Benchmark for mückeite (BiCuNiS3)

Density
- calculated, r2SCAN meta-GGA: 6.19 g/cm³
- experiment: 6.07 g/cm³ (mückeite)